Computed values

* La2MgZn (P4/mmm): DFT (r2SCAN) average Bader volume of La 28.9 Å3, average Bader volume of Mg 29.2 Å3, average Bader volume of Zn 28.3 Å3
* C₁₁H₁₄N₄O₂ (P1, no. 1): r2SCAN+rVV10 average Bader volume of C 9.3 Å3, average Bader volume of H 6.0 Å3, average Bader volume of O 13.2 Å3, average Bader volume of N 14.5 Å3
* NaGdRe4O16·4H2O (P-4n2): DFT (r2SCAN) average Bader volume of Na 8.7 Å3, average Bader volume of Gd 14.2 Å3, average Bader volume of Re 11.5 Å3, average Bader volume of O 17.7 Å3, average Bader volume of H 1.9 Å3
* AsKO₈P₂ (R3̄, no. 148): DFT (r2SCAN) average Bader volume of K 21.7 Å3, average Bader volume of As 5.5 Å3, average Bader volume of P 2.8 Å3, average Bader volume of O 15.1 Å3
* AgAs₂La (Fmm2, no. 42): DFT (r2SCAN) average Bader volume of La 21.7 Å3, average Bader volume of Ag 18.4 Å3, average Bader volume of As 25.6 Å3
* Cs₂F₆KMn (I4/mmm, no. 139): r2SCAN+U average Bader volume of Cs 33.7 Å3, average Bader volume of K 17.9 Å3, average Bader volume of Mn 7.5 Å3, average Bader volume of F 15.3 Å3
* Ge₂InSe₃Y₆ (C2/m, no. 12): r2SCAN+rVV10 average Bader volume of Y 16.5 Å3, average Bader volume of In 37.4 Å3, average Bader volume of Ge 34.8 Å3, average Bader volume of Se 32.6 Å3
* Al₈Fe₄Ti (I4/mmm, no. 139): DFT (r2SCAN) average Bader volume of Ti 12.3 Å3, average Bader volume of Fe 22.3 Å3, average Bader volume of Al 9.8 Å3
* Heusler HfInPd₂: DFT (r2SCAN) average Bader volume of Pd 19.7 Å3, average Bader volume of Hf 13.6 Å3, average Bader volume of In 17.1 Å3
* Ni₃Zn₂₂ (C2/m, no. 12): DFT (r2SCAN) average Bader volume of Ni 12.8 Å3, average Bader volume of Zn 13.7 Å3
* AgAl₂Sr (R3m, no. 160): DFT (r2SCAN) average Bader volume of Sr 22.1 Å3, average Bader volume of Ag 32.4 Å3, average Bader volume of Al 22.6 Å3
* C₁₇H₁₄N₂O₄ (P1̄, no. 2): r2SCAN+rVV10 average Bader volume of C 9.8 Å3, average Bader volume of H 5.3 Å3, average Bader volume of O 17.1 Å3, average Bader volume of N 11.6 Å3
* Ag₄Au₂Pd (Cmmm, no. 65): DFT (r2SCAN) average Bader volume of Pd 17.0 Å3, average Bader volume of Ag 16.3 Å3, average Bader volume of Au 22.0 Å3
* Mo₄Ta₄W₅ (C2/m, no. 12): DFT (r2SCAN) average Bader volume of Ta 15.4 Å3, average Bader volume of W 17.3 Å3, average Bader volume of Mo 16.1 Å3
* S₈ScTl₄Y₃ (R3̄m, no. 166): r2SCAN+rVV10 average Bader volume of Tl 28.9 Å3, average Bader volume of Y 14.3 Å3, average Bader volume of Sc 10.5 Å3, average Bader volume of S 29.0 Å3
* HfNi₂Te₃ (P2₁/m, no. 11): r2SCAN+rVV10 average Bader volume of Ni 13.6 Å3, average Bader volume of Hf 14.0 Å3, average Bader volume of Te 33.8 Å3
* GaIn₂Pd₄Sr (R3̄m, no. 166): DFT (r2SCAN) average Bader volume of Sr 20.1 Å3, average Bader volume of Pd 21.8 Å3, average Bader volume of In 20.0 Å3, average Bader volume of Ga 12.5 Å3
* Rh₄Ti₅Zn (P4/mmm, no. 123): DFT (r2SCAN) average Bader volume of Ti 10.0 Å3, average Bader volume of Rh 20.2 Å3, average Bader volume of Zn 17.7 Å3
* AlMg₂ (P6̄2m, no. 189): DFT (r2SCAN) average Bader volume of Mg 8.1 Å3, average Bader volume of Al 44.7 Å3
* GaIr₅Sc₂Si₂ (P4/mbm, no. 127): DFT (r2SCAN) average Bader volume of Sc 9.9 Å3, average Bader volume of Ir 20.7 Å3, average Bader volume of Ga 11.8 Å3, average Bader volume of Si 7.9 Å3
* Hg₂MnSe₆Ta₂ (C2/m, no. 12): r2SCAN+rVV10 average Bader volume of Hg 35.5 Å3, average Bader volume of Mn 11.4 Å3, average Bader volume of Ta 13.2 Å3, average Bader volume of Se 28.5 Å3
* Li₂NiO₆Rh₂ (C2/m, no. 12): r2SCAN+U average Bader volume of Li 3.0 Å3, average Bader volume of Ni 8.0 Å3, average Bader volume of Rh 11.1 Å3, average Bader volume of O 12.2 Å3
* C₂CsN₅ (C2/c, no. 15): DFT (r2SCAN) average Bader volume of Cs 37.5 Å3, average Bader volume of C 9.0 Å3, average Bader volume of N 16.6 Å3
* MnRh₂Zn₆ (C2/m, no. 12): DFT (r2SCAN) average Bader volume of Mn 11.2 Å3, average Bader volume of Rh 17.6 Å3, average Bader volume of Zn 12.9 Å3